[RPBE//rev-vdW-DF2] surface reaction TiBr2* + H* → TiBr* + HBr* on the Si-terminated (111) surface of C54 TiSi2 (remark: this method puts whole depositions too far uphill): reaction energy (each species adsorbed separately) = 1.01 eV
[r2SCAN+rVV10] a-Si:H supercell of composition H12Si108 (hydrogen atomic fraction 10%), one CO2 molecule, most stable site in a single supercell, center 2.11 Å from the nearest unperturbed host atom, shortest guest–host distance d(O–H) = 2.26 Å, static (remark: a learned potential made the glass; for the intact gas, which may also react with the glass): Bader charge of the molecule = -0.10 e, longest bond length in the molecule = 1.169 Å, largest displacement of an atom of the glass = 0.40 Å, strain energy of the glass = 0.16 eV